Simulation summary

HfO₂(-111) (monoclinic, hydroxylated, terminal OH 2.3/nm², bridging OH 2.3/nm²), band of the O-H stretch of hydrogen-bonded OH bonded to two Hf (one mode per cell) at the reacting site after the step O-H* + SiMe2(NMe2)2 → O-SiMe2(NMe2)* + HNMe2, 1.3 nm² cell by r2SCAN+rVV10 (remark: such values missed their lab check in r2SCAN+rVV10; the product may have lower forms; rough for a hydrogen-bonded group) → anharmonic wavenumber estimated from a Morse potential 3336 1/cm
low-cristobalite SiO₂(101) (single-silanol coverage: 4.9 nm⁻²), band of the O-H stretch of weakly hydrogen-bonded OH bonded to Si (one mode per cell) at the reacting site before the step O-H* + Hf(MeCp)2Me(OMe) → O-Hf(MeCp)2(OMe)* + CH4, 1.6 nm² cell by r2SCAN+rVV10 (remark: such values missed their lab check in r2SCAN+rVV10; rough for a hydrogen-bonded group) → anharmonic wavenumber estimated from a Morse potential 3500 1/cm
hydroxyl-terminated α-Al₂O₃(0001) (15.3 μ-OH/nm²), band of the O-H stretch of weakly hydrogen-bonded OH bonded to two Al (mixed with the O-H stretch of hydrogen-bonded OH bonded to two Al; one mode per cell) at the reacting site after the step O-H* + SiMe3Cl → O-SiMe3* + HCl, 1.4 nm² cell by r2SCAN+rVV10 (remark: such values missed their lab check in r2SCAN+rVV10; the product may have lower forms; rough for a hydrogen-bonded group) → anharmonic wavenumber estimated from a Morse potential 3655 1/cm